Relaxed structures from a DFT study of an O vacancy near the interface of GeO2 on Ge(001)

They can include metastable forms and reference structures, such as a clean host or a free molecule. Learned potentials proposed many of the starting structures, and made any amorphous part.

A periodic cell (Ge124H6O62), relaxed in HSE06:
192
Lattice="11.3532 0 0 0 11.3532 0 0.4811 -0.3806 28.5721" pbc="T T T"
O 5 4.871 0.137
H 4.342 9.33 0.083
O 5.815 0.573 0.573
O 8.571 8.271 0.819
O 3.157 2.845 0.855
H 11.166 5.444 0.993
Ge 7.217 1.383 1.311
Ge 2.045 7.451 1.266
Ge 9.754 9.509 1.333
Ge 1.967 1.67 1.464
Ge 4.277 4.048 1.525
Ge 10.192 4.389 1.527
Ge 3.86 9.193 1.51
Ge 7.445 7.14 1.651
Ge 0.198 8.408 2.641
Ge 3.044 11.197 2.73
Ge 8.594 11.211 2.673
Ge 0.172 2.771 2.765
Ge 5.912 2.796 2.83
Ge 2.938 5.654 2.751
Ge 5.731 8.369 2.872
Ge 8.737 5.617 3.018
Ge 10.066 1.279 4.101
Ge 4.487 1.27 4.17
Ge 1.546 4.215 4.202
Ge 1.514 9.882 4.154
Ge 7.178 9.874 4.188
Ge 7.26 4.178 4.312
Ge 4.39 6.918 4.284
Ge 10.215 7.064 4.262
Ge 3.014 2.736 5.541
Ge 8.7 2.699 5.608
Ge 2.951 8.428 5.586
Ge 8.673 8.467 5.574
Ge 0.103 11.258 5.596
Ge 5.808 5.547 5.713
Ge 0.189 5.596 5.69
Ge 5.842 11.264 5.676
Ge 1.563 1.333 6.972
Ge 10.093 4.143 7.037
Ge 7.266 7.027 7.012
Ge 4.388 9.822 7.027
Ge 7.28 1.316 7.068
Ge 4.391 4.105 7.075
Ge 1.599 7.01 7.083
Ge 10.059 9.85 7.055
Ge 2.961 -0.096 8.407
Ge 0.17 2.729 8.442
Ge 8.657 5.581 8.419
Ge 5.83 8.412 8.444
Ge 8.667 -0.1 8.504
Ge 5.838 2.712 8.475
Ge 2.999 5.563 8.489
Ge 11.487 8.41 8.458
Ge 1.573 9.829 9.85
Ge 4.381 1.291 9.852
Ge 10.117 1.319 9.891
Ge 1.565 4.135 9.896
Ge 7.252 4.176 9.854
Ge 4.439 6.983 9.89
Ge 10.063 6.975 9.869
Ge 7.227 9.822 9.898
Ge 5.758 -0.132 11.285
Ge 11.53 -0.131 11.29
Ge 2.999 2.708 11.302
Ge 8.692 2.783 11.257
Ge 5.831 5.543 11.311
Ge 11.479 5.556 11.287
Ge 3.003 8.422 11.273
Ge 8.647 8.384 11.302
Ge 7.185 1.377 12.569
Ge 1.614 1.249 12.725
Ge 4.396 4.136 12.741
Ge 1.574 6.984 12.654
Ge 7.225 6.964 12.735
Ge 10.106 9.799 12.692
Ge 10.094 4.151 12.757
Ge 4.367 9.821 12.778
Ge 8.595 -0.051 13.897
Ge 5.821 2.691 14.13
Ge 11.565 2.675 14.098
Ge 2.939 5.566 14.113
Ge 11.565 8.373 14.126
Ge 8.663 5.588 14.169
Ge 5.768 8.355 14.157
Ge 2.974 -0.13 14.278
Ge 7.276 9.861 15.34
Ge 10.052 1.228 15.362
Ge 7.227 4.129 15.537
Ge 1.613 4.08 15.552
Ge 4.266 6.991 15.617
Ge 10.166 6.958 15.567
Ge 4.498 1.248 15.661
Ge 1.539 9.761 15.722
Ge 9.146 8.94 16.566
Ge 10.873 10.754 16.727
Ge 8.912 2.853 16.755
Ge 11.316 5.249 16.905
Ge 5.623 5.407 16.87
Ge 5.982 11.118 16.949
Ge 3.328 2.981 16.986
O 10.01 4.121 17.254
Ge 2.946 8.377 17.253
O 4.48 4.22 17.54
H 6.876 0.622 17.843
O 6.438 6.344 18.14
O 8.391 8.819 18.176
O 8.464 2.122 18.305
H 0.524 5.569 18.271
O 10.799 0.126 18.359
Ge 4.684 9.659 18.429
O 2.638 2.303 18.471
O 2.065 7.392 18.514
O 10.656 7.469 19.275
O 3.905 10.81 19.503
O 6.872 3.909 19.611
O 5.529 8.618 19.586
O 1.092 9.686 19.646
Ge 6.388 7.115 19.704
Ge 0.934 7.954 19.731
Ge 9.185 8.363 19.652
Ge 8.351 2.978 19.811
Ge 11.078 10.745 19.905
O 9.803 3.883 20.11
Ge 2.729 2.74 20.163
O 3.975 3.938 20.339
O 7.978 7.385 20.415
O 9.723 9.794 20.505
O 1.264 3.584 20.568
Ge 5.601 4.33 20.751
O 5.631 6.068 20.892
O 11.549 0.631 20.996
Ge 4.106 0.019 21.135
O 5.71 0.744 21.243
O 2.956 1.346 21.191
O 8.16 1.883 21.152
Ge 11.063 3.799 21.308
O 1.209 7.556 21.405
Ge 6.699 1.882 22.108
O 10.977 5.342 22.065
O 6.031 3.497 22.221
O 5.734 8.532 22.515
O 10.705 2.675 22.582
Ge 11.259 1.033 22.666
Ge 0.395 6.728 22.723
Ge 4.453 9.691 22.948
O 10.092 -0.076 23.266
O 10.379 7.535 23.503
O 3.4 2.857 23.644
O 1.308 0.961 23.706
O 7.088 1.477 23.737
O 7.652 6.48 23.674
Ge 6.088 7.292 23.721
O 3.182 8.79 23.771
O 4.612 6.312 23.879
O 1.673 6.392 23.863
H 3.866 3.607 24.026
O 5.051 10.854 24.137
Ge 3.148 7.157 24.427
Ge 2.085 2.247 24.602
Ge 9.197 6.746 24.556
Ge 6.585 0.096 24.661
O 7.935 10.342 24.661
O 0.952 3.543 24.847
Ge 9.535 -0.303 24.909
O 10.044 5.303 25.087
O 6.001 8.287 25.161
O 10.481 9.775 25.601
H 9.528 0.972 25.728
Ge 11.248 4.366 25.947
O 2.759 1.55 26.05
O 8.699 7.644 25.981
O 3.04 7.032 26.174
O 6.423 0.678 26.297
Ge 7.066 8.031 26.5
O 1.684 10.219 26.511
O 10.398 3.092 26.803
Ge 11.512 9.496 26.95
Ge 2.649 0.179 27.1
O 0.956 5.174 27.09
O 11.766 7.786 27.075
O 6.388 6.618 27.255
Ge 1.773 6.715 27.371
O 6.875 9.453 27.494
O 4.194 10.811 27.472
Ge 5.933 10.945 27.559
O 8.103 4.365 27.676
Ge 9.36 3.262 28.214
Ge 6.938 5.444 28.429
O 1.786 0.667 28.534
O 8.629 1.687 28.541
O 10.779 9.998 28.457

A periodic cell (Ge248H12O125), relaxed in HSE06:
385
Lattice="11.3532 11.3532 0 -11.3532 11.3532 0 0.4811 -0.3806 28.5721" pbc="T T T"
H -7.032 9.305 0.062
H 4.36 9.329 0.075
O -6.354 16.216 0.132
O 5.021 16.192 0.138
O -5.553 11.906 0.578
O 5.828 11.909 0.565
O -2.78 8.262 0.814
O -8.192 14.191 0.845
O 3.159 14.191 0.847
O -2.767 19.604 0.809
H -0.177 5.449 0.999
H -0.191 16.794 1.028
Ge 2.05 7.451 1.263
Ge -1.595 9.498 1.331
Ge -4.156 12.721 1.32
Ge 7.221 12.731 1.303
Ge 2.015 18.776 1.292
Ge -1.584 20.84 1.326
Ge -1.153 4.393 1.527
Ge -7.502 9.169 1.494
Ge 3.876 9.19 1.502
Ge -9.384 13.018 1.453
Ge 1.973 13.012 1.454
Ge -7.079 15.398 1.52
Ge 4.279 15.389 1.525
Ge -1.171 15.727 1.523
Ge -3.902 18.484 1.645
Ge -3.896 7.128 1.659
Ge 0.205 8.401 2.645
Ge 2.936 5.656 2.749
Ge -8.308 11.18 2.715
Ge -2.758 11.206 2.67
Ge 3.058 11.189 2.724
Ge 8.611 11.209 2.656
Ge 0.191 19.744 2.671
Ge 0.176 2.767 2.758
Ge -5.453 14.141 2.835
Ge 0.167 14.107 2.752
Ge 5.916 14.139 2.829
Ge 2.934 16.992 2.76
Ge -5.622 8.364 2.861
Ge 5.744 8.372 2.867
Ge -2.605 5.608 3.026
Ge -2.623 16.951 3.016
Ge 1.521 9.882 4.148
Ge -1.284 12.621 4.095
Ge 10.075 12.626 4.091
Ge 1.547 4.211 4.194
Ge -9.837 9.88 4.154
Ge -4.176 9.87 4.179
Ge 7.193 9.877 4.174
Ge -6.869 12.608 4.165
Ge 4.498 12.613 4.167
Ge 1.539 15.55 4.193
Ge -4.089 4.17 4.309
Ge 4.4 6.919 4.275
Ge -1.129 7.055 4.264
Ge -4.099 15.52 4.312
Ge 4.394 18.267 4.278
Ge -1.147 18.391 4.268
Ge -8.338 14.085 5.537
Ge 3.018 14.083 5.534
Ge -2.641 2.694 5.605
Ge -8.396 8.424 5.587
Ge 2.96 8.427 5.584
Ge -2.679 8.462 5.569
Ge 0.109 11.256 5.594
Ge -2.645 14.046 5.606
Ge -2.68 19.813 5.572
Ge 0.108 22.612 5.597
Ge 0.199 5.591 5.693
Ge -5.508 11.257 5.675
Ge 5.856 11.257 5.672
Ge -5.542 16.901 5.71
Ge 0.195 16.935 5.691
Ge 5.815 16.9 5.707
Ge -1.25 4.139 7.036
Ge -4.082 7.023 7.009
Ge -6.959 9.818 7.027
Ge -1.292 9.85 7.045
Ge 4.4 9.821 7.022
Ge 10.061 9.849 7.045
Ge -9.787 12.688 6.97
Ge 1.569 12.686 6.965
Ge -1.253 15.489 7.038
Ge -4.085 18.378 7.011
Ge 1.608 7.01 7.079
Ge -4.068 12.666 7.063
Ge 7.29 12.667 7.062
Ge -6.96 15.459 7.066
Ge 4.395 15.458 7.062
Ge 1.603 18.358 7.077
Ge 0.178 2.729 8.45
Ge -2.687 5.58 8.419
Ge -5.513 8.411 8.447
Ge 5.839 8.414 8.448
Ge -8.387 11.258 8.407
Ge 2.973 11.262 8.4
Ge 0.18 14.079 8.446
Ge -2.688 16.935 8.417
Ge 3.006 5.563 8.491
Ge 0.137 8.413 8.452
Ge -2.678 11.252 8.503
Ge 8.675 11.252 8.504
Ge -5.51 14.068 8.47
Ge 5.843 14.067 8.466
Ge 3.006 16.914 8.487
Ge 0.136 19.764 8.453
Ge -4.1 4.176 9.845
Ge -9.778 9.83 9.841
Ge 1.581 9.837 9.833
Ge -6.966 12.65 9.846
Ge 4.389 12.652 9.846
Ge -4.097 15.534 9.846
Ge -1.231 1.317 9.892
Ge 1.574 4.139 9.899
Ge -6.908 6.982 9.884
Ge -1.282 6.978 9.864
Ge 4.446 6.986 9.885
Ge -4.117 9.824 9.897
Ge 7.235 9.827 9.9
Ge -1.23 12.671 9.89
Ge 1.576 15.489 9.895
Ge -1.284 18.331 9.866
Ge 0.184 -0.134 11.293
Ge 3.011 2.712 11.309
Ge -2.661 2.785 11.255
Ge 0.135 5.566 11.29
Ge 5.842 5.551 11.308
Ge -8.346 8.425 11.268
Ge -2.694 8.388 11.305
Ge 3.01 8.437 11.264
Ge 8.658 8.39 11.307
Ge -5.585 11.233 11.283
Ge 0.193 11.224 11.286
Ge 5.769 11.238 11.287
Ge -2.657 14.141 11.253
Ge 3.012 14.065 11.311
Ge 0.137 16.914 11.286
Ge 5.838 16.897 11.307
Ge 1.587 7.003 12.641
Ge -4.157 12.738 12.569
Ge 7.197 12.737 12.579
Ge 1.587 18.339 12.649
Ge 1.623 1.248 12.721
Ge 4.418 4.143 12.737
Ge -1.26 4.159 12.748
Ge -4.122 6.964 12.727
Ge 7.23 6.973 12.734
Ge -1.222 9.797 12.687
Ge 10.12 9.796 12.7
Ge 1.624 12.605 12.726
Ge -1.25 15.509 12.749
Ge 4.415 15.492 12.746
Ge -6.982 9.829 12.765
Ge 4.372 9.835 12.77
Ge -2.732 11.31 13.883
Ge 8.607 11.307 13.907
Ge 0.215 2.683 14.084
Ge 2.963 5.596 14.093
Ge -5.583 8.357 14.144
Ge 0.229 8.375 14.132
Ge 0.22 14.035 14.1
Ge -5.511 14.054 14.138
Ge 5.843 14.055 14.149
Ge 2.951 16.928 14.114
Ge 0.229 19.721 14.129
Ge -2.691 5.592 14.169
Ge 5.773 8.373 14.157
Ge -2.684 16.947 14.159
Ge -8.368 11.229 14.279
Ge 2.984 11.234 14.285
Ge -4.057 9.859 15.3
Ge 7.276 9.873 15.351
Ge -1.298 12.597 15.367
Ge 10.061 12.6 15.366
Ge 1.615 4.118 15.496
Ge 1.616 15.449 15.547
Ge -4.104 15.499 15.543
Ge -1.188 6.964 15.559
Ge 4.273 7.017 15.619
Ge 7.239 15.503 15.564
Ge -1.19 18.316 15.558
Ge 4.267 18.363 15.616
Ge 1.544 9.775 15.725
Ge -6.843 12.609 15.652
Ge 4.507 12.616 15.662
Ge 1.546 21.117 15.718
Ge -2.208 8.944 16.561
Ge 9.154 8.947 16.567
Ge -0.48 10.767 16.728
Ge 10.886 10.767 16.719
Ge -2.419 2.871 16.774
Ge -2.424 14.224 16.776
Ge 3.327 3.033 16.918
Ge -0.018 5.263 16.89
Ge 5.647 5.439 16.867
Ge -5.33 11.124 16.898
Ge -0.031 16.617 16.903
Ge 5.617 16.786 16.886
Ge 5.987 11.138 16.957
Ge 3.331 14.352 16.986
O -1.283 4.102 17.281
Ge 2.945 8.389 17.267
O -1.294 15.455 17.3
Ge 2.951 19.742 17.267
O 4.499 4.239 17.499
O 4.472 15.597 17.551
H -4.434 11.974 17.797
H 6.889 11.993 17.847
H 0.569 5.603 18.24
O -4.964 6.404 18.157
O 6.454 6.35 18.161
O -2.969 8.807 18.165
O 8.438 8.795 18.188
O -2.899 13.49 18.318
O 8.475 13.501 18.325
H 0.552 16.977 18.25
O 2.539 2.473 18.399
Ge -6.652 9.711 18.381
Ge 4.693 9.672 18.438
O -0.551 11.489 18.36
O 10.838 11.484 18.352
O 2.056 7.415 18.531
O 2.655 13.646 18.462
O 2.115 18.762 18.56
O -0.717 7.471 19.304
O -7.376 11.063 19.262
O -0.635 18.832 19.332
O 3.896 10.807 19.518
O 5.572 8.649 19.585
O -5.855 8.7 19.605
O -4.545 15.249 19.596
O 6.805 15.26 19.584
Ge 6.432 7.148 19.715
Ge -5.019 7.177 19.723
Ge 0.916 7.964 19.749
Ge -2.192 8.371 19.656
O 1.071 9.695 19.676
Ge -2.113 19.723 19.669
O 1.137 21.058 19.663
Ge -3.06 14.335 19.826
Ge 8.305 14.369 19.819
Ge 0.996 19.328 19.791
Ge -0.297 10.757 19.91
Ge 11.117 10.761 19.903
Ge 2.656 2.956 20.068
O -1.639 3.977 20.147
Ge 2.695 14.093 20.152
O -1.633 15.261 20.161
O 3.915 4.135 20.277
O -3.422 7.429 20.429
O 8.02 7.407 20.431
O 3.912 15.319 20.357
O 1.188 3.769 20.506
O -1.661 9.813 20.496
O 9.758 9.819 20.504
O 1.197 14.902 20.503
Ge -5.793 15.739 20.734
Ge 5.548 15.709 20.732
O -5.771 6.093 20.88
O 5.692 6.112 20.925
Ge -7.351 11.564 20.916
O 0.217 0.673 20.971
O 0.158 12.004 20.998
Ge 4.091 11.389 21.144
O -8.432 12.913 21.068
O 5.683 12.135 21.249
O 2.925 12.704 21.186
O -3.288 13.228 21.151
O 8.129 13.277 21.162
Ge -0.348 3.873 21.309
O -5.727 12.031 21.343
Ge -0.322 15.158 21.302
O 1.201 7.555 21.418
O 1.269 18.918 21.463
O -7.825 10.218 21.902
O -0.353 16.713 22.032
O -0.442 5.38 22.134
Ge -4.746 13.24 22.111
Ge 6.666 13.278 22.114
O -5.432 14.847 22.188
O 5.998 14.894 22.208
O 5.744 8.554 22.509
Ge -0.06 1.063 22.645
O -0.629 2.701 22.556
O -5.68 8.375 22.589
O -0.656 14.046 22.594
Ge -0.109 12.4 22.673
Ge 0.391 6.75 22.753
Ge 0.445 18.053 22.752
Ge 4.461 9.706 22.954
Ge -6.923 9.478 23.188
O -1.275 11.293 23.276
O 10.133 11.302 23.254
O -0.917 18.863 23.543
O 3.435 2.873 23.644
O -0.959 7.562 23.561
O 3.386 14.212 23.634
O 1.34 0.993 23.682
O -3.664 6.398 23.718
Ge 6.107 7.303 23.701
O 1.298 12.317 23.705
O -4.344 12.852 23.742
O 7.052 12.882 23.746
O -3.681 17.845 23.651
Ge -5.251 7.148 23.784
O 3.194 8.798 23.776
O 4.63 6.323 23.866
O 1.687 6.399 23.867
O 1.703 17.614 23.881
H 3.919 3.604 24.037
H 3.89 14.931 24.026
O 4.659 17.478 23.978
O -8.114 8.612 24.119
O -6.306 10.802 24.143
O 5.062 10.864 24.143
Ge 3.166 7.162 24.426
Ge 2.119 2.259 24.595
Ge -2.129 6.731 24.594
O -3.43 10.349 24.65
O 7.954 10.38 24.619
Ge 2.088 13.59 24.607
Ge -2.14 18.079 24.552
Ge 3.18 18.28 24.558
Ge -4.788 11.445 24.657
Ge 6.596 11.474 24.654
O 0.98 3.549 24.851
Ge -1.833 11.057 24.917
Ge 9.559 11.069 24.89
O 0.963 14.883 24.895
O -1.276 5.3 25.127
O 6.028 8.288 25.148
O -1.339 16.602 25.061
O -5.337 8.21 25.179
O -0.881 9.786 25.609
O 10.462 9.771 25.602
H -1.851 12.329 25.741
H 9.557 12.34 25.716
Ge -0.068 4.356 25.967
O -2.639 7.637 26.01
O -8.563 12.911 26.044
O 2.787 12.881 26.037
Ge -0.156 15.671 25.956
O -2.639 18.969 25.983
O 3.063 7.03 26.173
O -4.948 12.025 26.295
O 6.445 12.029 26.301
O 3.065 18.035 26.284
Ge -4.272 8.015 26.528
Ge 7.082 8.017 26.492
O -9.673 10.247 26.467
O 1.691 10.206 26.499
O -0.921 3.08 26.817
O -1.013 14.38 26.777
Ge 0.165 9.486 26.94
O 0.487 19.116 26.942
Ge 0.186 20.822 26.908
O 0.425 7.774 27.044
O 0.994 5.165 27.108
Ge -8.701 11.538 27.087
Ge 2.667 11.511 27.088
O 6.388 6.612 27.249
O 0.801 16.481 27.184
O -4.953 6.613 27.296
Ge 1.792 6.719 27.367
Ge 1.723 17.968 27.429
O 6.901 9.444 27.483
O -4.474 9.456 27.487
O -7.167 10.794 27.469
O 4.211 10.787 27.453
Ge 5.949 10.93 27.549
Ge -5.43 10.939 27.559
O -3.232 4.358 27.667
O -3.255 15.71 27.673
Ge -1.977 3.256 28.213
Ge -2.011 14.591 28.21
Ge -4.398 5.418 28.444
Ge -4.418 16.79 28.424
O -0.509 21.281 28.446
O -0.557 9.978 28.456
O -9.566 12.022 28.521
O 1.805 12.002 28.522
O -2.752 13.026 28.548
O 8.641 13.036 28.539
